Relaxed structures from a DFT study of a neutral Se atom on P's site in clean InP(001)-2×4 with mixed dimers

They can include metastable forms and reference structures, such as a clean host or a free molecule. Learned potentials proposed many of the starting structures, and made any amorphous part.

A slab (H24In82P81Se, net moment 1 μB), relaxed in r2SCAN+rVV10 with the first 56 atoms held:
188
Lattice="16.6476 0 0 0 16.6476 0 0 0 27.5" pbc="T T F"
H 0.994 0 6
H 3.168 0 6
H 7.33 0 6
H 9.317 0 6
H 11.492 0 6
H 15.654 0 6
H 3.168 4.162 6
H 5.155 4.162 6
H 7.33 4.162 6
H 11.492 4.162 6
H 13.479 4.162 6
H 15.654 4.162 6
H 0.994 8.324 6
H 3.168 8.324 6
H 7.33 8.324 6
H 9.317 8.324 6
H 11.492 8.324 6
H 15.654 8.324 6
H 3.168 12.486 6
H 5.155 12.486 6
H 7.33 12.486 6
H 11.492 12.486 6
H 13.479 12.486 6
H 15.654 12.486 6
P 2.081 0 6.929
P 6.243 0 6.929
P 10.405 0 6.929
P 14.567 0 6.929
P 2.081 4.162 6.929
P 6.243 4.162 6.929
P 10.405 4.162 6.929
P 14.567 4.162 6.929
P 2.081 8.324 6.929
P 6.243 8.324 6.929
P 10.405 8.324 6.929
P 14.567 8.324 6.929
P 2.081 12.486 6.929
P 6.243 12.486 6.929
P 10.405 12.486 6.929
P 14.567 12.486 6.929
In 2.081 2.081 8.4
In 6.243 2.081 8.4
In 10.405 2.081 8.4
In 14.567 2.081 8.4
In 2.081 6.243 8.4
In 6.243 6.243 8.4
In 10.405 6.243 8.4
In 14.567 6.243 8.4
In 2.081 10.405 8.4
In 6.243 10.405 8.4
In 10.405 10.405 8.4
In 14.567 10.405 8.4
In 2.081 14.567 8.4
In 6.243 14.567 8.4
In 10.405 14.567 8.4
In 14.567 14.567 8.4
P 4.174 2.041 9.877
P 12.514 2.045 9.877
P 0.021 2.102 9.871
P 8.344 2.104 9.867
P 0.022 6.214 9.869
P 8.343 6.212 9.869
P 4.176 6.277 9.876
P 12.512 6.276 9.879
P 0.021 10.433 9.87
P 4.174 10.372 9.876
P 8.344 10.44 9.868
P 12.514 10.369 9.877
P 0.02 14.542 9.866
P 8.344 14.539 9.867
P 4.176 14.606 9.878
P 12.512 14.605 9.877
In 4.18 4.159 11.305
In 12.558 4.158 11.317
In 0.032 8.323 11.312
In 8.382 8.328 11.303
In 4.182 12.49 11.315
In 12.555 12.487 11.312
In 0.044 16.642 11.327
In 8.369 16.643 11.32
In 4.228 0.001 11.407
In 12.605 0.002 11.4
In 0.089 4.157 11.359
In 8.431 4.155 11.362
In 4.231 8.324 11.385
In 12.603 8.324 11.394
In 0.089 12.492 11.362
In 8.422 12.493 11.371
P 6.319 0.004 12.835
P 10.466 0.005 12.788
P 2.141 4.146 12.85
P 6.284 4.132 12.755
P 10.504 4.155 12.815
P 14.651 4.162 12.81
P 2.11 8.333 12.824
P 6.32 8.349 12.819
P 10.467 8.328 12.79
P 2.135 12.5 12.844
P 6.285 12.491 12.761
P 10.504 12.486 12.81
P 14.646 12.495 12.804
P 2.107 16.64 12.841
P 14.673 8.314 12.879
P 14.676 16.641 12.881
In 6.425 6.218 14.167
In 2.072 2.068 14.338
In 6.33 2.092 14.296
In 10.462 2.074 14.282
In 14.693 2.103 14.323
In 1.977 6.241 14.264
In 10.504 6.244 14.26
In 14.675 6.21 14.337
In 2.069 10.422 14.306
In 6.333 10.447 14.273
In 10.466 10.407 14.272
In 14.675 10.435 14.304
In 6.286 14.546 14.27
In 14.685 14.539 14.342
In 10.489 14.573 14.265
In 2.095 14.564 14.351
P 4.208 2.082 15.707
P 12.571 2.099 15.712
Se 4.221 6.177 15.748
P 8.411 6.211 15.704
P 4.204 10.446 15.68
P 12.567 10.428 15.715
P 8.395 10.455 15.747
P 12.569 14.548 15.743
P 4.21 14.555 15.748
P 8.39 14.553 15.681
P 8.396 2.111 15.76
P 12.572 6.21 15.751
P 0.059 2.082 15.903
P 0.054 6.223 15.927
P 0.052 10.423 15.87
P 0.063 14.553 15.914
In 8.393 8.316 17.124
In 12.598 8.338 17.143
In 4.189 0.018 17.196
In 12.606 0.018 17.157
In 12.531 4.127 17.244
In 4.192 8.45 17.201
In 4.232 12.48 17.232
In 8.388 12.548 17.24
In 12.523 12.474 17.233
In 8.371 16.621 17.166
In 8.379 4.183 17.264
In 4.235 3.935 17.416
In 0.053 8.353 17.383
In 0.058 12.472 17.433
In 0.091 16.642 17.433
In 0.091 4.133 17.462
P 10.487 8.25 18.548
P 6.298 8.237 18.553
P 6.292 16.593 18.587
P 10.493 16.583 18.557
P 10.441 4.194 18.743
P 6.327 12.532 18.725
P 10.436 12.539 18.736
P 6.358 4.172 18.782
P 2.198 8.397 18.84
P 2.221 0.112 18.868
P 14.577 0.058 18.858
P 14.563 4.089 18.887
P 14.574 8.379 18.853
P 2.207 12.429 18.888
P 14.552 12.433 18.887
P 2.201 4.064 18.953
In 3.21 6.244 19.806
In 13.546 6.241 19.827
In 3.196 14.612 19.816
In 13.524 14.59 19.847
In 6.486 10.336 20.027
In 10.302 10.332 20.032
In 13.317 10.39 20.016
In 10.235 1.996 20.063
In 13.305 2.05 20.072
In 3.452 10.415 20.056
In 6.265 1.977 20.197
In 6.014 6.266 20.317
In 10.732 6.276 20.312
In 6.004 14.608 20.318
In 10.701 14.621 20.331
In 3.19 2.029 20.584
In 8.374 7.429 21.341
In 8.34 15.784 21.368
P 8.349 1.655 21.725
P 8.387 9.966 21.69

A slab (H24In82P81Se, net moment 1 μB), relaxed in r2SCAN+rVV10 with the first 56 atoms held:
188
Lattice="16.6476 0 0 0 16.6476 0 0 0 27.5" pbc="T T F"
H 0.994 0 6
H 3.168 0 6
H 7.33 0 6
H 9.317 0 6
H 11.492 0 6
H 15.654 0 6
H 3.168 4.162 6
H 5.155 4.162 6
H 7.33 4.162 6
H 11.492 4.162 6
H 13.479 4.162 6
H 15.654 4.162 6
H 0.994 8.324 6
H 3.168 8.324 6
H 7.33 8.324 6
H 9.317 8.324 6
H 11.492 8.324 6
H 15.654 8.324 6
H 3.168 12.486 6
H 5.155 12.486 6
H 7.33 12.486 6
H 11.492 12.486 6
H 13.479 12.486 6
H 15.654 12.486 6
P 2.081 0 6.929
P 6.243 0 6.929
P 10.405 0 6.929
P 14.567 0 6.929
P 2.081 4.162 6.929
P 6.243 4.162 6.929
P 10.405 4.162 6.929
P 14.567 4.162 6.929
P 2.081 8.324 6.929
P 6.243 8.324 6.929
P 10.405 8.324 6.929
P 14.567 8.324 6.929
P 2.081 12.486 6.929
P 6.243 12.486 6.929
P 10.405 12.486 6.929
P 14.567 12.486 6.929
In 2.081 2.081 8.4
In 6.243 2.081 8.4
In 10.405 2.081 8.4
In 14.567 2.081 8.4
In 2.081 6.243 8.4
In 6.243 6.243 8.4
In 10.405 6.243 8.4
In 14.567 6.243 8.4
In 2.081 10.405 8.4
In 6.243 10.405 8.4
In 10.405 10.405 8.4
In 14.567 10.405 8.4
In 2.081 14.567 8.4
In 6.243 14.567 8.4
In 10.405 14.567 8.4
In 14.567 14.567 8.4
P 4.175 2.042 9.875
P 12.514 2.041 9.876
P 0.021 2.1 9.869
P 8.344 2.112 9.87
P 0.02 6.215 9.865
P 8.344 6.214 9.869
P 4.176 6.28 9.879
P 12.514 6.279 9.88
P 0.021 10.434 9.869
P 4.174 10.372 9.874
P 8.344 10.434 9.87
P 12.514 10.373 9.876
P 0.02 14.539 9.869
P 8.344 14.538 9.868
P 4.176 14.604 9.878
P 12.513 14.603 9.879
In 8.371 -0.001 11.315
In 0.093 4.16 11.348
In 4.196 4.157 11.307
In 12.542 4.156 11.309
In 0.043 8.322 11.306
In 8.371 8.323 11.315
In 4.187 12.487 11.316
In 12.552 12.487 11.319
In 0.044 16.642 11.325
In 4.235 0 11.4
In 12.6 0 11.401
In 8.419 4.164 11.372
In 4.245 8.33 11.391
In 12.592 8.33 11.392
In 0.092 12.488 11.366
In 8.42 12.488 11.371
P 6.322 0.008 12.833
P 10.465 0.008 12.791
P 2.135 4.143 12.836
P 14.65 4.139 12.793
P 6.285 4.162 12.772
P 10.5 4.158 12.817
P 2.108 8.337 12.822
P 6.323 8.328 12.837
P 10.464 8.33 12.793
P 2.139 12.489 12.846
P 6.286 12.484 12.767
P 10.501 12.481 12.815
P 14.647 12.485 12.807
P 2.111 16.639 12.833
P 14.679 8.34 12.867
P 14.675 16.644 12.879
In 2.203 6.239 14.25
In 14.572 6.213 14.245
In 2.104 2.069 14.323
In 6.329 2.106 14.279
In 10.465 2.078 14.287
In 14.661 2.096 14.333
In 6.3 6.222 14.269
In 10.482 6.248 14.265
In 2.103 10.415 14.322
In 6.328 10.432 14.277
In 10.463 10.404 14.285
In 14.661 10.44 14.333
In 6.293 14.547 14.26
In 14.681 14.536 14.331
In 2.103 14.561 14.334
In 10.492 14.572 14.26
P 4.219 2.103 15.715
P 12.559 2.122 15.738
P 8.392 6.225 15.697
P 4.218 10.43 15.713
P 12.558 10.401 15.736
P 4.214 14.542 15.742
P 8.391 14.55 15.679
P 12.573 14.541 15.737
P 8.393 2.13 15.758
P 4.217 6.221 15.763
P 12.562 6.216 15.753
P 8.392 10.444 15.757
P 0.066 2.082 15.87
Se 0.065 6.226 15.932
P 0.065 10.425 15.871
P 0.07 14.549 15.894
In 4.196 0.014 17.147
In 12.6 0.014 17.142
In 8.394 16.63 17.134
In 4.243 4.132 17.247
In 8.398 8.306 17.157
In 12.607 8.307 17.195
In 4.194 8.354 17.157
In 4.245 12.468 17.238
In 8.398 12.54 17.237
In 12.531 12.463 17.227
In 8.412 4.217 17.263
In 12.543 4.17 17.285
In 0.074 12.483 17.431
In 0.066 16.642 17.387
In 0.041 3.977 17.588
In 0.03 8.499 17.551
P 6.289 8.243 18.57
P 10.491 8.24 18.583
P 6.297 16.579 18.561
P 10.494 16.58 18.55
P 6.337 4.225 18.738
P 6.341 12.533 18.731
P 10.448 12.537 18.728
P 14.584 0.044 18.845
P 2.208 0.06 18.841
P 10.451 4.235 18.766
P 2.24 4.105 18.918
P 14.529 4.146 18.926
P 14.537 8.304 18.896
P 2.229 8.381 18.864
P 2.22 12.422 18.893
P 14.568 12.421 18.876
In 3.239 14.582 19.83
In 13.552 14.569 19.832
In 3.274 6.263 19.9
In 3.479 2.045 20.048
In 6.52 2.019 20.028
In 10.349 2.014 20.042
In 13.356 2.066 20.005
In 6.538 10.328 20.032
In 10.348 10.339 20.049
In 13.353 10.358 20.001
In 3.486 10.394 20.054
In 6.053 14.607 20.323
In 10.742 14.607 20.306
In 6.122 6.291 20.378
In 10.932 6.289 20.353
In 13.87 6.239 20.45
In 8.547 7.433 21.344
In 8.406 15.774 21.354
P 8.419 1.66 21.697
P 8.426 9.98 21.702

A slab (H24In82P81Se, net moment 1 μB), relaxed in r2SCAN+rVV10 with the first 56 atoms held:
188
Lattice="16.6476 0 0 0 16.6476 0 0 0 27.5" pbc="T T F"
H 0.994 0 6
H 3.168 0 6
H 7.33 0 6
H 9.317 0 6
H 11.492 0 6
H 15.654 0 6
H 3.168 4.162 6
H 5.155 4.162 6
H 7.33 4.162 6
H 11.492 4.162 6
H 13.479 4.162 6
H 15.654 4.162 6
H 0.994 8.324 6
H 3.168 8.324 6
H 7.33 8.324 6
H 9.317 8.324 6
H 11.492 8.324 6
H 15.654 8.324 6
H 3.168 12.486 6
H 5.155 12.486 6
H 7.33 12.486 6
H 11.492 12.486 6
H 13.479 12.486 6
H 15.654 12.486 6
P 2.081 0 6.929
P 6.243 0 6.929
P 10.405 0 6.929
P 14.567 0 6.929
P 2.081 4.162 6.929
P 6.243 4.162 6.929
P 10.405 4.162 6.929
P 14.567 4.162 6.929
P 2.081 8.324 6.929
P 6.243 8.324 6.929
P 10.405 8.324 6.929
P 14.567 8.324 6.929
P 2.081 12.486 6.929
P 6.243 12.486 6.929
P 10.405 12.486 6.929
P 14.567 12.486 6.929
In 2.081 2.081 8.4
In 6.243 2.081 8.4
In 10.405 2.081 8.4
In 14.567 2.081 8.4
In 2.081 6.243 8.4
In 6.243 6.243 8.4
In 10.405 6.243 8.4
In 14.567 6.243 8.4
In 2.081 10.405 8.4
In 6.243 10.405 8.4
In 10.405 10.405 8.4
In 14.567 10.405 8.4
In 2.081 14.567 8.4
In 6.243 14.567 8.4
In 10.405 14.567 8.4
In 14.567 14.567 8.4
P 4.175 2.04 9.874
P 12.513 2.044 9.874
P 0.021 2.104 9.87
P 8.343 2.109 9.868
P 0.022 6.217 9.869
P 8.34 6.194 9.871
P 4.181 6.258 9.881
P 12.51 6.282 9.88
P 0.023 10.429 9.873
P 4.179 10.39 9.879
P 12.512 10.369 9.878
P 8.34 10.457 9.872
P 0.021 14.54 9.865
P 8.343 14.539 9.866
P 4.177 14.604 9.876
P 12.511 14.602 9.877
In 8.502 8.325 11.236
In 8.372 -0.002 11.321
In 4.164 4.14 11.329
In 12.562 4.158 11.312
In 0.031 8.321 11.325
In 4.101 8.325 11.337
In 4.163 12.503 11.335
In 12.564 12.488 11.318
In 0.043 16.642 11.325
In 4.224 -0.001 11.405
In 12.604 0 11.399
In 8.434 4.145 11.386
In 0.088 4.16 11.362
In 12.62 8.328 11.401
In 0.089 12.491 11.364
In 8.432 12.508 11.389
P 6.318 0.002 12.828
P 10.467 0.005 12.788
P 6.283 4.14 12.755
P 10.513 4.151 12.815
P 14.647 4.168 12.805
Se 6.324 8.332 12.848
P 10.485 8.333 12.812
P 6.283 12.505 12.759
P 10.511 12.492 12.817
P 14.65 12.489 12.81
P 2.107 16.633 12.837
P 2.127 4.161 12.854
P 2.084 8.316 12.866
P 14.677 8.32 12.891
P 2.126 12.496 12.858
P 14.674 16.638 12.876
In 2.085 2.072 14.319
In 6.314 2.087 14.289
In 10.463 2.071 14.287
In 14.683 2.105 14.31
In 10.499 6.231 14.267
In 14.686 6.21 14.345
In 2.071 10.423 14.335
In 10.467 10.424 14.291
In 14.698 10.437 14.33
In 14.687 14.537 14.344
In 6.28 14.563 14.287
In 10.491 14.579 14.276
In 6.277 6.077 14.376
In 2.085 6.22 14.358
In 6.311 10.581 14.399
In 2.099 14.566 14.362
P 4.204 2.101 15.713
P 12.571 2.101 15.715
P 8.407 6.236 15.696
P 12.571 6.224 15.747
P 4.183 10.425 15.737
P 12.573 10.429 15.715
P 8.39 14.539 15.687
P 12.572 14.538 15.746
P 8.388 2.124 15.75
P 4.187 6.241 15.777
P 8.408 10.447 15.78
P 4.209 14.516 15.765
P 0.058 2.092 15.874
P 0.059 6.226 15.919
P 0.062 10.417 15.906
P 0.063 14.55 15.915
In 4.187 0.006 17.146
In 12.6 0.012 17.15
In 8.383 16.624 17.138
In 4.229 4.135 17.248
In 12.524 4.143 17.237
In 8.36 8.309 17.186
In 12.602 8.347 17.158
In 4.19 8.368 17.222
In 12.531 12.463 17.248
In 8.391 4.208 17.253
In 4.224 12.442 17.31
In 8.372 12.549 17.289
In 0.06 0.014 17.392
In 0.064 4.137 17.437
In 0.091 8.326 17.428
In 0.096 12.481 17.469
P 10.488 16.576 18.549
P 6.291 8.278 18.604
P 10.491 8.265 18.556
P 6.289 16.58 18.557
P 6.33 4.215 18.73
P 10.44 4.214 18.739
P 10.445 12.528 18.749
P 2.202 0.067 18.838
P 6.329 12.496 18.765
P 14.574 0.056 18.855
P 2.208 4.095 18.896
P 14.553 4.106 18.886
P 2.213 8.43 18.874
P 14.576 8.384 18.852
P 2.216 12.388 18.929
P 14.562 12.421 18.887
In 3.197 6.28 19.818
In 13.526 6.266 19.839
In 3.193 14.565 19.819
In 13.54 14.57 19.837
In 6.48 2.014 20.036
In 10.298 2.004 20.041
In 3.453 2.055 20.043
In 13.315 2.061 20.021
In 10.238 10.329 20.065
In 13.309 10.383 20.071
In 6.268 10.326 20.203
In 6.005 6.286 20.328
In 10.703 6.3 20.33
In 6.007 14.593 20.299
In 10.724 14.612 20.328
In 3.198 10.381 20.552
In 8.351 15.759 21.344
In 8.344 7.468 21.37
P 8.386 1.651 21.699
P 8.356 9.986 21.726

A slab (H24In82P81Se, net moment 1 μB), relaxed in r2SCAN+rVV10 with the first 56 atoms held:
188
Lattice="16.6476 0 0 0 16.6476 0 0 0 27.5" pbc="T T F"
H 0.994 0 6
H 3.168 0 6
H 7.33 0 6
H 9.317 0 6
H 11.492 0 6
H 15.654 0 6
H 3.168 4.162 6
H 5.155 4.162 6
H 7.33 4.162 6
H 11.492 4.162 6
H 13.479 4.162 6
H 15.654 4.162 6
H 0.994 8.324 6
H 3.168 8.324 6
H 7.33 8.324 6
H 9.317 8.324 6
H 11.492 8.324 6
H 15.654 8.324 6
H 3.168 12.486 6
H 5.155 12.486 6
H 7.33 12.486 6
H 11.492 12.486 6
H 13.479 12.486 6
H 15.654 12.486 6
P 2.081 0 6.929
P 6.243 0 6.929
P 10.405 0 6.929
P 14.567 0 6.929
P 2.081 4.162 6.929
P 6.243 4.162 6.929
P 10.405 4.162 6.929
P 14.567 4.162 6.929
P 2.081 8.324 6.929
P 6.243 8.324 6.929
P 10.405 8.324 6.929
P 14.567 8.324 6.929
P 2.081 12.486 6.929
P 6.243 12.486 6.929
P 10.405 12.486 6.929
P 14.567 12.486 6.929
In 2.081 2.081 8.4
In 6.243 2.081 8.4
In 10.405 2.081 8.4
In 14.567 2.081 8.4
In 2.081 6.243 8.4
In 6.243 6.243 8.4
In 10.405 6.243 8.4
In 14.567 6.243 8.4
In 2.081 10.405 8.4
In 6.243 10.405 8.4
In 10.405 10.405 8.4
In 14.567 10.405 8.4
In 2.081 14.567 8.4
In 6.243 14.567 8.4
In 10.405 14.567 8.4
In 14.567 14.567 8.4
P 4.174 2.042 9.875
P 12.514 2.043 9.874
P 0.021 2.103 9.87
P 8.343 2.109 9.868
P 0.026 6.196 9.87
P 8.343 6.214 9.87
P 4.172 6.26 9.879
P 12.514 6.281 9.88
P 4.17 10.39 9.877
P 8.343 10.435 9.871
P 12.516 10.369 9.879
P 0.026 10.451 9.873
P 0.021 14.541 9.866
P 8.343 14.538 9.866
P 4.176 14.604 9.877
P 12.513 14.602 9.877
In 16.562 8.321 11.248
In 4.201 4.142 11.33
In 12.548 4.157 11.313
In 4.372 8.327 11.322
In 8.386 8.323 11.318
In 4.2 12.502 11.335
In 12.55 12.487 11.319
In 0.042 16.642 11.329
In 8.37 16.646 11.319
In 4.236 0 11.405
In 12.6 0 11.399
In 0.078 4.145 11.379
In 8.424 4.16 11.371
In 12.592 8.327 11.403
In 0.08 12.506 11.381
In 8.423 12.492 11.372
P 6.322 0.001 12.835
P 10.466 0.004 12.788
P 2.139 4.151 12.841
P 6.294 4.152 12.773
P 10.503 4.159 12.813
P 14.637 4.16 12.808
P 10.467 8.332 12.801
P 2.137 12.507 12.845
P 6.294 12.491 12.775
P 10.501 12.483 12.815
P 14.64 12.496 12.813
P 2.111 16.634 12.833
Se 2.114 8.316 12.85
P 6.347 8.33 12.865
P 14.663 8.319 12.904
P 14.672 16.637 12.877
In 2.092 2.063 14.324
In 6.32 2.096 14.286
In 10.458 2.077 14.28
In 14.678 2.098 14.318
In 6.297 6.202 14.277
In 10.488 6.244 14.27
In 14.675 6.196 14.347
In 6.33 10.45 14.296
In 10.455 10.41 14.292
In 14.687 10.45 14.331
In 6.286 14.551 14.284
In 10.487 14.573 14.269
In 2.089 10.55 14.446
In 14.683 14.543 14.352
In 2.105 14.577 14.366
In 2.104 6.092 14.467
P 4.209 2.1 15.715
P 12.565 2.101 15.716
P 8.394 6.229 15.69
P 12.566 6.225 15.749
P 4.233 10.42 15.74
P 12.568 10.428 15.715
P 8.392 14.539 15.689
P 12.567 14.537 15.747
P 8.391 2.121 15.753
P 4.237 6.243 15.78
P 8.392 10.449 15.768
P 4.214 14.513 15.765
P 0.059 2.091 15.874
P 0.04 6.227 15.935
P 0.041 10.413 15.922
P 0.065 14.548 15.914
In 4.19 0.003 17.145
In 12.596 0.011 17.15
In 8.386 16.622 17.138
In 4.248 4.135 17.248
In 12.523 4.143 17.239
In 8.391 4.214 17.243
In 8.368 8.308 17.166
In 12.605 8.348 17.161
In 4.185 8.367 17.228
In 12.531 12.461 17.25
In 4.242 12.44 17.311
In 8.371 12.537 17.275
In 0.061 0.013 17.394
In 0.059 4.124 17.454
In 0.098 8.324 17.457
In 0.094 12.492 17.486
P 6.297 8.276 18.596
P 10.492 8.264 18.556
P 6.291 16.578 18.559
P 10.488 16.574 18.554
P 6.338 4.212 18.736
P 10.439 4.214 18.74
P 10.442 12.526 18.747
P 2.203 0.062 18.838
P 6.338 12.495 18.77
P 14.573 0.055 18.853
P 2.214 4.094 18.891
P 14.549 4.105 18.893
P 2.218 8.431 18.89
P 14.575 8.385 18.858
P 2.225 12.382 18.925
P 14.559 12.42 18.891
In 3.2 6.275 19.822
In 13.523 6.267 19.846
In 3.195 14.561 19.818
In 13.538 14.571 19.839
In 6.483 2.011 20.038
In 10.292 2.005 20.038
In 3.459 2.052 20.034
In 13.313 2.056 20.027
In 10.223 10.329 20.057
In 13.307 10.384 20.087
In 6.265 10.32 20.198
In 6.008 6.288 20.323
In 10.698 6.3 20.33
In 6.008 14.591 20.3
In 10.721 14.607 20.33
In 3.199 10.387 20.572
In 8.35 15.757 21.349
In 8.341 7.47 21.372
P 8.387 1.649 21.703
P 8.351 9.988 21.727
